First-principles data

At the DFT-LDA level, a neutral Cd vacancy in CdSn2S3 in Imm2 (30-atom cell, from the pure elements) (remark: doubtful: it includes the strain energy of another functional's geometry) shows a defect formation energy of 1.72 eV.
At the HSE06 hybrid DFT level, YAuSi (10-10) in #189 (12.0 Å film) shows a work function of 2.84 eV.
At the HSE06 hybrid DFT level, the (110) surface of V3Ru in Fm-3m (8.4 Å film) shows a theoretical band gap of 0.00 eV.
According to mBEEF, PbBi2TeSe3 in #10 (remark: doubtful: it includes the strain energy of another functional's geometry) has an energy of formation of -0.35 eV per atom.
At the DFT (PBEsol) level, LaNiCu2 in #160 (remark: without LO-TO splitting) shows a top optical phonon of 252 cm⁻¹.
At the HSE06 hybrid DFT level, CuGe2As3 (010) in #44 (11.8 Å film) shows a density of states within about 0.2 eV of the Fermi level of 0.131 states/eV per atom.
According to DFT (PBEsol), La2Pd2Te (100) in #127 (7.8 Å film) has a mean distance to the nearest neighbour of 2.868 Å, a distance between the film's outermost nuclei of 6.079 Å and a shortest distance between two atoms of 2.716 Å.
At the HSE06 hybrid DFT level, a neutral Zn vacancy (site 5 of 5) in CdZn5SSe5 in Cm (36-atom cell) shows a theoretical widest gap near the Fermi level of 1.916 eV.